Calculated properties

According to PBE+D3(BJ), ordered NbS1.5Se0.5 (P3m1) (biaxially strained by -1% in the (0001) plane) has an average volume per atom of 19.0 Å³/atom.
According to PBEsol, Be12Ta (I4/mmm) has an average volume per atom of 8.6 Å³/atom.
At the LDA level, Al3InGaN5 (R3m) shows an electron effective mass of 0.36 m0.
At the PET-OMat-S (machine-learned potential) level, Al4Nb3C6 (R-3m) shows a lowest zone-center optical phonon frequency (negative if imaginary) of 89.95 1/cm.
According to optB88-vdW, TiGeO4 (Cmmm) (biaxially strained by +1.6% in the (001) plane) has a computed electronic band gap of 1.19 eV.
According to PBEsol, V3RuCo2Si3 (Imm2) (biaxially strained by +2.4% in the (001) plane) has a distance from ruthenium to the furthest atom in its first coordination sphere of 2.523 Å and a perpendicular strain ε⊥ along the (001) normal of -2.188 %.
According to PET-MAD-S 1.6 (machine-learned potential), HgGaAlO4 (R3m) (sheared by +1.5% between the [11-20] and [0001] axes) has an E(ε) − E(0) of 0.357 meV atom⁻¹ and a σ_shear of 0.710 GPa.
According to PBEsol, NiBe (Pm-3m) has an average volume per atom of 8.6 Å³/atom.
According to r2SCAN+rVV10, HfZrN2 (P4/mmm) has a computed electronic band gap of 0.00 eV.
At the r2SCAN+D3(BJ) level, Hf2CS2 (I4/mmm) (remark: doubtful) shows a density of states within about 0.2 eV of the Fermi energy of 0.048 states/eV per atom.
According to MS2, ordered SnS0.5Se0.5 (Fd-3m) (remark: doubtful: it includes the strain energy of another functional's geometry) has an energy relative to the R-3m ordering of -0.014 meV atom⁻¹.
At the PET-OMAD-S+D3(BJ) (machine-learned potential) level, ordered InTe0.5Se0.5 (P6_3mc) shows an average volume per atom of 30.2 Å³/atom.